DFT results

Compound & Symmetry & Method & Result \\
\hline
YSc2Ag & P4mm & DFT (r2SCAN) & plasma frequency 2.99 eV; rms Fermi velocity 3.06 ×10⁵ m/s; resistivity times mean free path 20.9 ×10⁻¹⁶ Ω m²; lowest plasma frequency 1.94 eV; highest plasma frequency 3.40 eV; resistivity times mean free path along best axis 17.1 ×10⁻¹⁶ Ω m² \\
Sc5NbCo6 & Immm & DFT (r2SCAN) & electrons per atom (filled shells, Sc 3d) 2.0; band centre from the Fermi level (filled shells, Sc 3d) -1.84 eV; electrons per atom (filled shells, Nb 4d) 4.4; band centre from the Fermi level (filled shells, Nb 4d) -2.54 eV; electrons per atom (filled shells, Co 3d) 7.9; band centre from the Fermi level (filled shells, Co 3d) -1.88 eV \\
CaRhCu4 & F-43m & DFT (r2SCAN) & plasma frequency 3.48 eV; rms Fermi velocity 4.03 ×10⁵ m/s; resistivity times mean free path 16.6 ×10⁻¹⁶ Ω m² \\
Li2SmErSe4 & P2/m & DFT (r2SCAN) & electron density of states mass 0.81 m_e; effective density of conduction states at 300 K 1.8e+19 per cm³; distance to the next conduction band 0.04 eV; hole mass 0.77 m_e; hole density of states mass 2.0 m_e; effective density of valence states at 300 K 7.3e+19 per cm³ \\
CaLa2Ni9 & R3m & DFT (r2SCAN) & net magnetic moment 0.15 μB/atom \\
TlPuGeS3 & P2_1/m & hybrid DFT (HSE06) & calculated least direct gap 1.66 eV \\
Ba3MgGeN4 & Pnna & DFT (r2SCAN) & mean electron effective mass 0.46 m_e \\
NaCdMnCl5 & C2/c & hybrid DFT (HSE06) & calculated least direct gap 4.64 eV \\
Ca2Cu4SnAs3 & P-4m2 & DFT (r2SCAN) & resistivity times mean free path along worst axis 95.9 ×10⁻¹⁶ Ω m² \\
Y2NbIr4Si3 & P-4m2 & DFT (r2SCAN) & volume 17.3 Å³/atom \\
Ca3CrN3 & P63/m & DFT (r2SCAN) & interband ε2 (3 eV) 2.4; interband ε2 (5 eV) 7.5 \\
MnGeTeO6 & P312 & r²SCAN+U & net magnetic moment 0.00 μB/atom \\
ScNi2Ga2 & I4/mmm & DFT (r2SCAN) & states at the Fermi level 0.62 per eV per atom \\
ZrF4 & I41/amd & DFT (r2SCAN) & hole mass (in the ab plane) 7.8 m_e; hole mass (along c) 1.2 m_e \\
MoMnPt6 & P4/mmm & DFT (r2SCAN) & bulk modulus 251 GPa \\
LiNi2P2 & I4/mmm & DFT (r2SCAN) & interband ε2 (3 eV) 5.5; interband ε2 (5 eV) 6.1 \\
Ca2NiRh3Sb4 & P-4m2 & DFT (r2SCAN) & absorption of a small sphere in water (400 to 700 nm) 28 μm²/μm³; absorption of a small sphere in water (700 to 1350 nm) 7.3 μm²/μm³ \\
Sr2IrAu3Ga4 & P-4m2 & DFT (r2SCAN) & absorption of a small sphere in water (400 to 700 nm) 24 μm²/μm³; absorption of a small sphere in water (700 to 1350 nm) 4.2 μm²/μm³ \\
CaC18 & P-62m & r²SCAN+rVV10 & width of hyperbolic range 0.44 eV; mean interband ε2 from 800 to 2500 nm 7.7 \\
Ca2RhSn8 & P4/mmm & DFT (r2SCAN) & nearest neighbours (Rh–Sn) 2.79 Å; nearest neighbours (Sn–Sn) 3.02 Å; nearest neighbours (Ca–Sn) 3.31 Å \\
Fr5AgPoO2 & P4/mmm & r²SCAN+rVV10 & volume 40.8 Å³/atom \\
Na4Pt3O8 & R-3m & r²SCAN shifted to the HSE06 gap & refractive index at 589 nm (across c) 2.30; refractive index at 589 nm (along c) 2.04 \\
CrTeSe4 & C2/m & r²SCAN+rVV10 & plasma frequency 0.51 eV; rms Fermi velocity 1.39 ×10⁵ m/s; resistivity times mean free path 298 ×10⁻¹⁶ Ω m²; lowest plasma frequency 0.39 eV; highest plasma frequency 0.65 eV; resistivity times mean free path along best axis 210 ×10⁻¹⁶ Ω m² \\
Ba3Bi2O6 & I4/mmm & DFT (r2SCAN) & mean Bader basin volume (Ba) 25.5 Å³; mean Bader basin volume (Bi) 18.9 Å³; mean Bader basin volume (O) 16.4 Å³ \\